Computed values

DFT (PBEsol) run on copper (Cu) [Fm-3m], Mo impurity on the (100) surface, unreconstructed, with the step along [011], on the vicinal (9 -1 1) surface with terraces 11.4 Å wide, one Mo per 7.6 Å of step, with Mo in place of a top-layer Cu atom in the terrace's middle (remark: converged only to about 0.04 eV) finished: work-function shift Δφ with respect to the clean surface = 0.06 eV